Computed values

Q: What does r2SCAN give for a Zn atom (bonded to 5 O; 2.54 Å from the defect) at an O vacancy holding two H (charge +2; as one H on metal and a hydroxyl; the missing O was bonded to 2 Ga and 1 Zn; nearest metals Ga at 1.8 Å, Zn at 1.9 Å, Ga at 2.4 Å, In at 2.8 Å and Zn at 3.6 Å) in InGaZnO4 (amorphous, quench rate = 270 K/ps) (remark: such values missed their lab check; a learned potential made the glass; includes a lasting rearrangement of the glass)?
A: The ⁶⁷Zn quadrupole coupling constant (C_Q) is -12.8 MHz and the electric field gradient asymmetry parameter is 0.26.